compound, symmetry, system, theory, remark, result
Au1 Ba2 P1, #63, -, Boltzmann equation in r2SCAN+rVV10, -, "share of the lattice thermal conductivity that is tunnelling between modes at 300 K by the Boltzmann equation in r2SCAN 4.86 %; mean width of the phonons, as a share of their frequency, at 300 K by the Boltzmann equation in r2SCAN 2.47 %"
Be1 Si1 Sr1, #194, -, DFT (r2SCAN), -, density 3.19 g/cm³; energy above competing phases 43 meV/atom; cohesive energy 3.75 eV/atom; states at Fermi level 0.22 per eV per atom
Si1 Te1 Ti1(0001), #164, -, r2SCAN+rVV10, -, surface energy 0.20 J/m²
Al4 Mg1 Te7, #44, -, HSEsol, -, net moment 0.00 μB per atom
Ba6Cu3Sn3SbTe16, R3c, -, hybrid DFT (HSE06), -, net moment 0.00 μB per atom
Ga2 In1 Sb3, #9, -, r2SCAN+rVV10, -, shear modulus 30 GPa; Young's modulus 75 GPa
Ca2 O16 Zr7, #148, -, DFT (r2SCAN), -, net moment 0.00 μB per atom
Au3 In3 Pt2 Sn2 Zr5(001), #44, -, DFT (r2SCAN), may be polar, surface energy 1.83 J/m²
Zn(OH)2·H2O, #146, -, hybrid DFT (HSE06), -, calculated least direct gap 5.49 eV
Ge1 In2 N4 Zn1, #7, "temperature: 300, grain: 20", r2SCAN+rVV10, -, lattice thermal conductivity along c at 300 K by the Boltzmann equation in r2SCAN 40.87 W/(m K)
In2GeS, I-42d, temperature: 300, "derived from AMSET without the carriers' screening of phonons (r2SCAN's bands fitted to HSE06's, with spin-orbit coupling), and from the phonons' Boltzmann equation (r2SCAN)", -, peak figure of merit with holes at 900 K for the lattice scaled from 300 K 1.08
Li2ScMgSnSb, P3m1, -, hybrid DFT (HSE06), -, density 4.48 g/cm³; energy above competing phases 55 meV/atom
Be1 K4 P14, #1, -, LAK, -, energy of formation -0.40 eV per atom
Ga2 O9 Tb4, #14, temperature: 300, DFT (r2SCAN), -, share of the heat-carrying phonons' scattering that is by four-phonon collisions at 300 K by the Boltzmann equation in r2SCAN 22.0 %; free path beyond which half of the heat is carried at 300 K by the Boltzmann equation in r2SCAN 15.1 nm
As1 Se1 Y1, #64, -, DFT (r2SCAN), -, volume 22.4 Å³ per atom
Ho3Sc2Al4, P63/mcm, -, DFT (r2SCAN), 4f moments left out, net moment 0.10 μB per atom